DFT (PBEsol) predicts that the (010) surface of Au2ZnAl2 in Pmmn (4.3 Å film) has a WF of 4.52 eV.

SCAN+rVV10 gives a (11-20)-oriented surface of LaMg8Sb6 in R-3, rhombohedral (8.1 Å film) a WF of 4.11 eV.

DFT (PBEsol) gives a (100)-oriented surface of Ga3Sr2 in Fdd2, orthorhombic (15.6 Å film) a WF of 2.63 eV.

hybrid DFT (HSE06) gives a (10-11) film of Ni2AuIn4 (about 7 Å thick (on the ordered crystal's own axes)) a WF of 4.00 eV.

hybrid DFT (HSE06) gives the (10-10) surface of HfZr2 in P6/mmm (4.3 Å film) a WF of 3.32 eV.

DFT (PBEsol) gives a (110) film of ScHfZn2 (about 9 Å thick, with Y for the outermost Hf) a WF of 3.46 eV.

hybrid DFT (HSE06) predicts that a (11-20)-oriented surface of AgNiPt2 in R-3m, rhombohedral (8.2 Å film) has a WF of 4.45 eV.

HSE12 gives a (10-10)-oriented surface of IrLi2Si3 in P6_3/mmc, hexagonal (8.6 Å film) a WF of 3.90 eV.

HSE12s predicts that a (110)-oriented surface of tetragonal rutile VO2 (9.6 Å film) (remark: doubtful: this k-mesh is coarse for a metal) has a WF of 6.82 eV. In experiments on VO2 (P21/c), the work function is 4.81 eV.

DFT (PBEsol) gives a (110)-oriented surface of PdCo2Fe3 in P4/mmm, tetragonal (3.8 Å film) a WF of 4.83 eV.

DFT (PBEsol) gives a (110)-oriented surface of Al2AgTi in P4mm, tetragonal (10.5 Å film) a WF of 4.15 eV.

hybrid DFT (HSE06) predicts that the (100) surface of Fe2Co2Ni in I4mm (3.7 Å film) (remark: doubtful: the run may have ended in a false, metastable or unconverged electronic or spin state) has a WF of 3.78 eV.

DFT (r2SCAN) predicts that a (100)-oriented surface of Zn3Ru in I4/mmm, tetragonal (3.7 Å film) has a WF of 3.84 eV.

hybrid DFT (HSE06) predicts that a (100)-oriented surface of NiPt2 in I4/mmm, tetragonal (8.1 Å film) has a WF of 4.78 eV.

DFT (PBEsol) gives the (11-20) surface of Sc3GeS2 in P-3m1 (7.4 Å film) a WF of 3.76 eV.

hybrid DFT (HSE06) predicts that a (110)-oriented surface of Zr2HfCN2 in I4/mmm, tetragonal (11.4 Å film) has a WF of 2.35 eV.

DFT (PBEsol) predicts that a (110)-oriented film of FeCo (about 8 Å thick, with Pt for the outermost Fe) has a WF of 5.32 eV.

DFT (r2SCAN) gives N substituting for C in a sheet of Sc4C2F3 (1 in 8) (remark: doubtful) a WF of 3.69 eV.

hybrid DFT (HSE06) predicts that a (110)-oriented surface of Ni2PtFeMn2 in P4mm, tetragonal (3.8 Å film) (remark: doubtful: the run may have ended in a false, metastable or unconverged electronic or spin state) has a WF of 4.31 eV.

hybrid DFT (HSE06) predicts that a (010)-oriented surface of Ni3Pt2Co in Cm, monoclinic (3.9 Å film) has a WF of 4.56 eV.

BEEF-vdW predicts that a (101)-oriented film of AgPt4 (about 10 Å thick ({531} on the underlying cubic axes), with Pd for the outermost Pt) has a WF of 4.99 eV.

DFT (PBEsol) gives the (001) surface of Ta2TiO6 in P42/mnm (13.3 Å film) (remark: doubtful) a WF of 3.48 eV.

DFT (PBEsol) predicts that a (100)-oriented film of Pt7Mg3 (about 14 Å thick ({110} on the underlying cubic axes), with Zn for the outermost Mg) has a WF of 5.08 eV.

hybrid DFT (HSE06) gives a (11-20)-oriented surface of RuNb2 in P-3m1, trigonal (6.7 Å film) a WF of 4.55 eV.